open-framework Si (Si24) in Cmcm (uniaxial strain ε = +0.8% along [010]) was studied in SevenNet-l3i5 (machine-learned potential), where its energy relative to the unstrained structure equals 0.533 meV/atom and its uniaxial normal stress (compression negative) equals 0.971 GPa.

Ni4Cu3 in R3 was studied in PBEsol, where its magnetic moment per atom equals 0.19 μB per atom.

Within PBEsol, BaZnOTe in P63mc is found to have a C13 of 25.74 GPa, a C33 of 66.72 GPa, a C44 of 22.04 GPa, a Poisson's ratio (Voigt–Reuss–Hill average) of 0.291, a polycrystalline P-wave velocity of 3.714 km s⁻¹ and an isotropic aggregate VS of 2.017 km s⁻¹.

orthorhombic CoBiS in Pmn21 ((010) in-plane biaxial strain of +0.75%) was studied in r2SCAN-L, where its theoretical energy band gap equals 0.00 eV.

Within r2SCAN+D4, Hg2Mg3S4Se in R3m is found to have a mean atomic volume of 24.4 Å^3/atom.

HfMoS3Te in P3m1 was studied in rev-vdW-DF2, where its formation energy per atom equals -0.99 eV/atom.

trigonal BaZn2MgSi2O8 in P-3 was studied in CAM-B3LYP, where its theoretical Eg^dir equals 8.960 eV, its Hill-averaged shear modulus GH equals 68.54 GPa, its Hill-averaged Young's modulus equals 173.9 GPa, its C11 equals 255.3 GPa, its C12 equals 102.4 GPa and its C13 equals 58.87 GPa.

Within PET-OMat-S (machine-learned potential), Ge4SSeTe2 in R3m is found to have a formation energy per atom of -0.01 eV/atom.

tetragonal ordered Sc2Hf0.5Ti0.5In3 in I4/mmm ((001) in-plane biaxial strain of +1.5%) was studied in PBEsol+DMFT, where its maximum long-time d-shell magnetic moment in the paramagnetic phase equals 0.516 μ_B, its largest unscreened (instantaneous) d-shell local moment equals 1.691 μ_B and its m*/m_band equals 1.097.

MgLu2TiO6 in R-3 was studied in PBEsol (remark: without LO-TO splitting), where its highest phonon wavenumber at q = 0 (without LO–TO splitting) equals 708 cm⁻¹.

Ca4Sn2Se7S in Pm was studied in r²SCAN, where its highest zone-center phonon frequency of the computed cell equals 288.7 cm⁻¹ and its alloy formation enthalpy from the Pbam parent compounds Ca2SnS4 and Ca2SnSe4 equals -5.001 meV/atom.

tetragonal ordered Sc0.5Al0.5N in P-4m2 (pressurized to 2 GPa) was studied in PET-MAD-S 1.6 (machine-learned potential), where its mean phonon thermal conductivity κph at a temperature of 300 K equals 92.51 W/(m·K), its lattice thermal conductivity perpendicular to the c axis at 300 K equals 104.5 W/(m·K), its lattice thermal conductivity parallel to c (300 K) equals 68.51 W/(m·K) and its direction-averaged lattice contribution to the thermal conductivity at 300 K with every element isotopically pure equals 92.58 W/(m·K).

BiSeO in I4/mmm was studied in PET-OMat-S (machine-learned potential), where its bulk modulus K equals 68 GPa.

Within PBEsol, YNiC2 in Amm2 is found to have a bulk modulus K of 170 GPa.

Within r²SCAN, orthorhombic Tl3NbO4 in Imm2 is found to have a min. optical phonon freq. at Γ (imag. as negative) of 20.10 cm⁻¹, an average ε∞ of 4.750 and an isotropically averaged refractive index n(λ → ∞) of 2.179.

NbRhSn in F-43m (+1.5% uniaxial strain along [111], other dimensions held) was studied in evGW0@r2SCAN, where its theoretical energy band gap equals 0.98 eV.

Within PBEsol, orthorhombic In4NP2As in Pmm2 is found to have a min. optical phonon freq. at Γ (imag. as negative) of 45.36 cm⁻¹.

Within HSE06, monoclinic Rb2TeBr3Cl3 in Cm is found to have a theoretical Eg^dir of 3.284 eV.

Within r²SCAN, hexagonal InGaAlAs3 in P63mc is found to have a min. optical phonon freq. at Γ (imag. as negative) of 32.50 cm⁻¹.

tetragonal MgLaPdSi2 in I-4m2 was studied in PBEsol, where its C33 equals 180.5 GPa, its C44 equals 81.26 GPa, its ħω_p (directional average) equals 3.790 eV, its bare in-plane plasma frequency ωp,ab equals 3.992 eV, its c-axis Drude plasma frequency equals 3.351 eV and its orientationally averaged ρλ figure of merit equals 22.18 10⁻¹⁶ Ω m².

tetragonal Hf4PtCo in P4/mmm was studied in HSE06, where its bulk modulus K equals 135 GPa.

Within r²SCAN, TiPt4Al in Cmmm (+2% biaxial strain in the (001) plane) (remark: without LO-TO splitting) is found to have a highest phonon wavenumber at q = 0 (without LO–TO splitting) of 364 cm⁻¹.

trigonal TaV2SiC4 in P3m1 ((10-10) in-plane biaxial strain of -1%) was studied in PBEsol, where its mean atomic volume equals 11.5 Å^3/atom.

tetragonal Sc3RuAg2 in P4/mmm (uniaxial strain ε = +2% along [001]) was studied in PBEsol, where its min. optical phonon freq. at Γ (imag. as negative) equals 76.70 cm⁻¹.

Within rVV10, tetragonal CuGaAl in I4mm is found to have a formation energy per atom of -0.02 eV/atom.

rhombohedral V4Pt in R-3m was studied in r²SCAN, where its room-temperature resistivity equals 29.1 μΩ·cm.

cubic AgCo4Sn in F-43m was studied in TM, where its density of states within about 0.2 eV of the Fermi energy equals 1.258 states/eV per atom, its spin polarisation in the vicinity of the Fermi level equals -60.09 % and its maximum local spin moment equals 1.664 μ_B.

Within r2SCAN+D3(BJ), rhombohedral In2Al5P3As4 in R3m is found to have a formation energy per atom of -0.54 eV/atom.

tetragonal Ta3Ru in P4/mmm was studied in r²SCAN, where its min. optical phonon freq. at Γ (imag. as negative) equals 117.2 cm⁻¹.

GeSe2 in R-3m (on the lattice of HfSe2) was studied in r2SCAN+D3(BJ) (remark: without LO-TO splitting), where its highest phonon wavenumber at q = 0 (without LO–TO splitting) equals 276 cm⁻¹.

In experiments on Sr3Fe2O6 (I4/mmm), the formation enthalpy is -684.6 kcal/mol (298 K). Within r²SCAN, Ruddlesden-Popper Sr3Fe2O6 in I4/mmm (remark: not the ground state) is found to have a formation energy per atom of -2.47 eV/atom.

La2CoGa in R3m was studied in AM05, where its mean Fermi speed equals 1.958 10⁵ m/s.